Calculated properties

crystal  space group  case  method  remark  result
zinc blende cadmium telluride  F-43m, #216  Ag<sub>Cd</sub>–Cl<sub>Te</sub> center, charge 0, C3v symmetry, atom: the defect's Cl, with 3 Cd as neighbours  HSE06 at r2SCAN's lattice  -  highest single-atom vibrational wavenumber in a 64-site cell with one k-point and all other atoms frozen 128 cm-1
monoclinic hafnium oxide  -  Ca<sub>Hf</sub>–Cu<sub>i</sub> center, charge +1, atom: O with 1 Cu at 1.82 Å, 2 Hf at 2.11 to 2.19 Å and 1 Ca at 2.32 Å, 1.8 Å from the defect  DFT-r2SCAN  -  ground-state Bader charge of O -1.15 e; O Bader charge variation ΔQ with respect to the perfect lattice 0.15 e
amorphous multicomponent oxide with In, Ga and Zn cations in a mole ratio of 3:1:2  -  In atom (neighbours O at 2.13, 2.20, 2.23 and 2.27 Å; H at 1.79 Å; nearest metal Ga at 2.97 Å; 1.79 Å from the defect) at an O vacancy with one H 2.7 Å away (charge 0; as H on metal; the missing O was bonded to 1 In, 1 Ga and 2 Zn; the metals nearest to the vacant site are Ga at 1.7 Å, In at 2.0 Å, Zn at 2.8 Å, Zn at 3.0 Å and Zn at 3.0 Å)  LAK on r2SCAN geometries  a learned potential made the glass; it may ionize in a larger cell; this form is never the stable one in HSE06  s-like net spin within the atom's PAW radius 0.014 electrons; p component of the local spin magnetization in the PAW sphere 0.057 electrons; on-site d spin population (PAW sphere) 0.015 electrons
aqueous scission of the silicon–germanium bond in SiH<sub>2</sub>(OH)-GeH<sub>3</sub> (a molecular model for SiGe) by HF in the presence of H<sub>3</sub>O⁺  -  associative mechanism, 3 additional explicit waters, preformed etchant complex at 1 mol/L  ωB97M-V/SMD//B3LYP-D4  this method missed its lab check; the change with temperature is unreliable; ωB97M-V's barriers for Ge and SiGe are far above those from measured etch rates  Δ‡G at 80 °C (greatest increase from the reactants or any preceding local minimum) 93.0 kJ/mol; base-10 logarithm of the per-bond Eyring rate in s⁻¹ at 80 °C and a pre-associated etchant concentration of 1 mol L⁻¹ -0.9
4H-SiC(000-1), with one H on each top C atom  -  etch step H2O2(g) → H2O (near the surface, with no covalent bond to it) + O (on the site's neighbour Si and a further C), with the surface's Si-C parted (the first reaction of H2O2 near the C-Si back bond of (*Si)3CH), 0.98 nm² cell  HSE06-D3(BJ)//r2SCAN+rVV10 with a ωB97M-V cluster correction  not checked against measurements; on the hexagonally stacked one of this polytype's two terraces  reactant adsorption energy (negative if bound) -0.24 eV; E(product) − E(separated reactants) -2.28 eV
gaseous CrO2Cl2  -  name: dichlorodioxochromium  binary-encounter-Bethe (BEB) theory on G0W0 levels//ωB97X-D3(BJ)  not checked against measurements  total electron impact ionisation cross-section at 15 eV 1.00 Å²; total electron impact ionisation cross-section at 20 eV 3.77 Å²; total electron impact ionisation cross-section at 30 eV 7.65 Å²; total electron impact ionisation cross-section at 50 eV 11.2 Å²; total electron impact ionisation cross-section at 70 eV 12.2 Å²; total electron impact ionisation cross-section at 100 eV 12.2 Å²
the second intermediate in the aqueous cleavage of the In-Sb bond of In(OH)2(H2O)-SbH2 (a cluster model of InSb) by HCl  -  3 further explicit waters, etchant at 1 mol/L, its parts already together, a path on which the metal first binds the new group; at this point: with the bond whole and a new group other than water on the metal  ωB97M-V/SMD//B3LYP-D4  -  Wiberg index of the In–Cl bond just formed 0.61
a shorted capacitor of polar (Pca21) HfO2 (001) between W(110) electrodes  -  8 cation planes thick, bcc W strained to fit the film, abrupt single-domain model, polarization counted from cubic fluorite, with 1/2 N added for each outermost cation at its top interface, polarized away from the top interface  r2SCAN+rVV10  the same calculation in HSE06 missed its lab check  electron Schottky barrier height with polarization pointing away from the interface 1.97 eV; electron barrier Φ<sub>e</sub> at the interface with positive bound polarization charge 2.37 eV; Schottky barrier for holes Φ<sub>Bp</sub> (P away from the contact) 3.01 eV; hole Schottky barrier height with polarization pointing toward the interface 2.62 eV
substitutional Si–V_Al pair diffusion along the Σ3 (112)[1-10] symmetric tilt grain boundary in CsCl-type IrAl  -  -  RPBE  not checked against measurements  defect segregation energy, E<sub>seg</sub>, from the IrAl bulk to the boundary (negative for attraction) 0.09 eV
HfB<sub>2</sub> (hafnium diboride)  P6/mmm, #191  Mg<sub>Hf</sub> defect  PBEsol on r2SCAN geometries  not checked against measurements; may not be converged with the cell's size  Mg impurity formation energy, referenced to bulk Mg and bulk Hf 2.80 eV
short-circuited CoSi<sub>2</sub>/o-Hf<sub>0.5</sub>Zr<sub>0.5</sub>O<sub>2</sub>/CoSi<sub>2</sub> heterostructure (polar Pca2_1 phase, Si-terminated electrodes, all layers (001)-oriented)  -  8 cation planes thick, ordered alloy, fluorite-type CoSi2 strained to fit the film, abrupt single-domain model, polarization counted from cubic fluorite, with 1/2 F added for each outermost cation at its top interface, polarized away from the top interface  r2SCAN+rVV10  not checked against measurements; the electrode is strained by up to 5.1%; an electrode reconstructed  mid-film out-of-plane polarization as a fraction of the bulk value 100 %
the gas-phase protolysis RhF6 + CH3C(O)OH → Rh(CH3C(O)O)F5 + HF  -  -  transition-state theory with Eckart tunneling on ωB97M-V//ωB97X-D3(BJ)  this method missed its lab check on rates; overstated, as the saddle lies below the reactants  log10(k<sub>∞</sub>/k<sub>coll</sub>) at 100 °C 0.0; log10(k<sub>∞</sub>/k<sub>coll</sub>) at 200 °C -0.2; log10(k<sub>∞</sub>/k<sub>coll</sub>) at 300 °C -0.5; log10(k<sub>∞</sub>/k<sub>coll</sub>) at 400 °C -0.8
single iron adatom at the B-type step edge, with its triangular microfacet, on palladium (111)  -  -  transition-state theory on PBEsol  the same calculation in r2SCAN+rVV10 missed its lab check on barriers; the adatom is metastable, as it's lower once it enters or rearranges the surface  single-path rate of terrace migration by hopping at 25 °C 9.6e+09 s⁻¹; single-path rate of terrace migration by hopping at 100 °C 3.1e+10 s⁻¹; single-path rate of terrace migration by hopping at 250 °C 1.2e+11 s⁻¹
polar orthorhombic (Pca21) Hf0.5Zr0.5O2 with La on 12.5% of the cation sites and W on 6.25% of the cation sites  -  stress-free, one quasi-random Hf13Zr13La4W2O64 cell, uniform polarization reversal through the tetragonal structure  r2SCAN+rVV10  -  mean anion–cation relative displacement 0.453 angstrom; anion effective charge Z<sub>eff</sub> averaged over its displacement -1.94 e
insertion RhH(CO)<sub>4</sub>(g) + SiHCl(g) → Rh(SiH<sub>2</sub>Cl)(CO)<sub>4</sub>(g)  -  -  transition-state theory with Eckart tunneling on PW6B95-D3(BJ)//ωB97X-D3(BJ)  the same calculation in ωB97M-V missed its lab check on rates; may be far slower at low pressure  log10 k at 100 °C (high-pressure limit, k in cm³ molecule⁻¹ s⁻¹) -10.6; log10 k at 200 °C (high-pressure limit, k in cm³ molecule⁻¹ s⁻¹) -11.3; log10 k at 300 °C (high-pressure limit, k in cm³ molecule⁻¹ s⁻¹) -11.8; log10 k at 400 °C (high-pressure limit, k in cm³ molecule⁻¹ s⁻¹) -12.1
aqueous-phase reaction Sr(C<sub>6</sub>H<sub>4</sub>O<sub>2</sub>)(H<sub>2</sub>O)<sub>6</sub> + H<sub>2</sub>O → Sr(C<sub>6</sub>H<sub>4</sub>O<sub>2</sub>)(OH)(H<sub>2</sub>O)<sub>6</sub>⁻ + H⁺  -  ligand, in any protonation state: catecholate  LC-ωPBE-D3(BJ)/SMD//B3LYP-D4 with no outer waters and a literature proton hydration energy  the same calculation in ωB97M-V/SMD missed its lab check; the method's mean absolute error on like measurements is 4.1 log units  pKa value at 25 °C 19.5